First-principles data

According to PBE, monoclinic AlGaIn₃N₈Sc₂Y (Cm) (remark: doubtful: the cell and its end members may not have kept one structure) has an energy of mixing from Y3In3AlGaN8 and Sc3In3AlGaN8 in the Cm structure of 19.98 meV/atom.